We ran r²SCAN on HSE06 geometries on the complex formed by S on a lattice site and a C interstitial defect in elemental silicon (charge +1, spin 1/2, about Cs symmetry, nucleus: Si with 1 C at 1.89 Å and 3 Si at 2.34 to 2.43 Å, 1.89 Å from the atom with the most spin) (remark: the isotropic part lacks core polarization) and found that its isotropic ²⁹Si hyperfine coupling a is 24.2 MHz and its axial ²⁹Si hyperfine coupling b (A∥ = a + 2b) is 1.06 MHz.